DFT results

We ran DFT-r2SCAN on MgNiRh₂B [P2/m] and found that its ρ is 8.18 g/cc, its decomposition energy (negative if stable) is 38 meV per atom, its crystal binding energy relative to isolated atoms is 5.13 eV atom⁻¹ and its density of states at the Fermi energy is 0.42 per eV per atom.

When CuCo3Os4O12 [Im-3] is calculated with DFT-r2SCAN, the mean atomic volume is 10.3 Å3/atom.